DFT results

formula & space group & theory & result \\
\hline
BaMg$_{9}$Al$_{3}$ & C2/m & r²SCAN & volume-normalised absorption cross-section of a small spherical particle in water over 400–700 nm 9.6 μm²/μm³; volume-normalised absorption cross-section of a small spherical particle in water over 700–1350 nm 2.4 μm²/μm³ \\
La$_{3}$NiSi$_{3}$ & Imm2 & r²SCAN & mean Bader basin volume V$_{Bader}$ of La 24.3 Å3; mean Bader basin volume V$_{Bader}$ of Ni 17.8 Å3; mean Bader basin volume V$_{Bader}$ of Si 24.8 Å3 \\
K$_{2}$ZrSnSe$_{4}$ & P2/m & r2SCAN+rVV10 & heat of formation -1.3 eV atom⁻¹ \\
C10H12O4S & P21 & r2SCAN+rVV10 & first-neighbor distance r(C–H) 1.08 Å; first-neighbor distance r(C–O) 1.21 Å; d$_{NN}$(C–C) 1.39 Å; first-neighbor distance r(O–S) 1.45 Å \\